With DFT (LDA), we obtain for a (010)-oriented surface of tin bismuth selenide SnBiSe3 (space group P21/m, #11) (film thickness 8.1 Å) an electron affinity of 4.39 eV. With TASK, we obtain for tin incorporated on the antimony sublattice in CaZnSbH (space group R3m, #160) (12.5% Sn-doped) (remark: doubtful: the moment doesn't fit the electron count, so bands are partly filled on this k-mesh) a total magnetization of the cell of 0.563 Bohr magnetons and a largest local magnetic moment (spin contribution) of 0.109 Bohr magnetons. Calculations on Cd substituting for Zn in CaZnAl (space group C2/m) (1 in 12) with DFT-HSE06 yield a density of states within about 0.4 eV of the Fermi energy of 0.402 states/eV per atom. Calculations on the (100) surface of CoSi (space group Pnma) (10.6 Å film) with DFT-PBEsol yield a work function of 4.91 eV. When CoSi (P213) is measured, the work function is 4.87 eV (polycrystal). With DFT-PBEsol, we obtain for Co substituting for Cr in TaCrB4 (space group P6/mmm) (1 in 4) a density of states within about 0.4 eV of the Fermi energy of 0.414 states/eV per atom, an electron spin polarization in an energy window around E_F of 13.38 %, a total magnetization of the cell of 6.046 Bohr magnetons and a largest local magnetic moment (spin contribution) of 1.657 Bohr magnetons. With DFT-HSE06, we obtain for a neutral gallium monovacancy (3-fold site) in Sr5Ga9 intermetallic (space group C2/m, #12) (supercell of 42 atoms, under strontium-rich conditions) (remark: doubtful: it includes the strain energy of another functional's geometry) a defect formation energy of 1.08 eV. With DFT-PBEsol, we obtain for a neutral zirconium monovacancy (next to 3 C and 2 O) in Zr8C4O3 (space group C2/m, #12) (30-atom host supercell) a density of states within about 0.4 eV of the Fermi energy of 0.306 states/eV per atom. With DFT-r2SCAN, we obtain for the hafnium zirconium tantalum silicide Hf2ZrTaSi2 (space group Fmm2, #42) an a of 5.181 angstrom, a unit-cell parameter b of 9.045 angstrom, a c of 9.207 angstrom, a ρ of 10.55 g cm⁻³, a mean nearest-neighbor separation of 2.694 angstrom and a minimum nearest-neighbour distance of 2.591 angstrom. Calculations on the Cd2HgSe2Te (010) surface (space group Cm, #8) (film thickness 8.8 Å) with HISS yield a calculated electronic band gap of 2.16 eV. With r²SCAN+D4, we obtain for an ultrathin sheet of BiSbSeTe2 (space group Cm, #8) (2 layers thick) (remark: doubtful) an electron affinity of 4.43 eV. With DFT-PBEsol, we obtain for the copper thallium indium telluride Cu4TlIn3Te8 (space group C2, #5) a ρ of 6.335 g cm⁻³, a mean nearest-neighbor separation of 2.620 angstrom, an a of 8.767 angstrom, a unit-cell parameter b of 12.44 angstrom, a c of 8.771 angstrom and a lattice parameter β (conventional cell) of 90.01 °. With optB88-vdW, we obtain for a neutral Mg vacancy (11-fold site) in Mg4In2N (space group I41/amd) (28-atom cell) a density of states within about 0.4 eV of the Fermi energy of 0.268 states/eV per atom.